With HSE06 hybrid DFT, we obtain for rhombohedral Ba2AuAs (R3m, no. 160) (remark: doubtful: it includes the strain energy of another functional's geometry) a ΔE relative to Fm-3m of 44.17 meV/atom.

Calculations on tetragonal Li2O (P42/mnm, no. 136) (started as Pnnm) with PET-OMat-S (machine-learned potential) yield a ΔE relative to Fm-3m of 50.77 meV/atom.

Calculations on L12 Cu3Al (Pm-3m) with EAM (force field) yield a ΔE relative to Fm-3m of -129.4 meV/atom.

With PET-OMAD-S (machine-learned potential), we obtain for cubic Mg2AuAg (Fm-3m, no. 225) (started as I4/mmm) a ΔE relative to Fm-3m of -0.13 meV/atom.

Calculations on tetragonal TiCu2Ga (P4/mmm, no. 123) with WC (remark: doubtful: it includes the strain energy of another functional's geometry) yield a ΔE relative to Fm-3m of 96.02 meV/atom.

With WC, we obtain for Rb2O (R-3m) (remark: doubtful: it includes the strain energy of another functional's geometry) a ΔE relative to Fm-3m of 11.42 meV/atom.

Calculations on orthorhombic Ba2AuSb (Amm2, no. 38) with rVV10 (remark: doubtful: it includes the strain energy of another functional's geometry) yield a ΔE relative to Fm-3m of 78.24 meV/atom.

Calculations on hexagonal ZrGe (P63/mmc, no. 194) with HISS+SOC (remark: doubtful: it includes the strain energy of another functional's geometry) yield a ΔE relative to Fm-3m of 183.0 meV/atom.

With LC-ωPBE, we obtain for Ba2AuP (R3m) (remark: doubtful: it includes the strain energy of another functional's geometry) a ΔE relative to Fm-3m of 9.41 meV/atom.

With DFT-LDA, we obtain for Y2ZnAl (P4/mmm) (remark: doubtful: it includes the strain energy of another functional's geometry) a ΔE relative to Fm-3m of -7.21 meV/atom.

Calculations on cubic Sr2LuPO6 (Fm-3m, no. 225) (started as R-3) with vdW-DF-cx yield a ΔE relative to Fm-3m of 0.00 meV/atom.

Calculations on rhombohedral Sr2AuAs (R-3m, no. 166) with LDA (VWN) (remark: doubtful: it includes the strain energy of another functional's geometry) yield a ΔE relative to Fm-3m of 120.5 meV/atom.

With HSE06 hybrid DFT, we obtain for tetragonal Sr2AuSb (P4/mmm, no. 123) (remark: doubtful: it includes the strain energy of another functional's geometry) a ΔE relative to Fm-3m of 83.04 meV/atom.

Calculations on hexagonal HfGe (P63/mmc, no. 194) (started as wurtzite) with RPA@r2SCAN yield a ΔE relative to Fm-3m of 368.6 meV/atom.

With r2SCAN+D3(BJ), we obtain for cubic Cs2HfBr6 (started as I4/m) a ΔE relative to Fm-3m of -0.01 meV/atom.